We ran DD-PBE0 on HSE06 geometries on substitutional copper (CuGe) in Ge (at the measured lattice, charge 0, spin 1/2, about Cs symmetry, nucleus: Ge with 1 Cu at 2.36 Å and 3 Ge at 2.43 to 2.48 Å, 2.36 Å from the atom with the most spin, mean of 2 alike) (remark: probably depends on the cell's size; sensitive to the k-mesh; rough, as it's sensitive to the k-mesh; the isotropic part lacks core polarization) and found that its ⁷³Ge Fermi contact hyperfine interaction is -31.1 MHz and its ⁷³Ge axial hyperfine parameter b (defined by A∥ = a + 2b) is -5.50 MHz.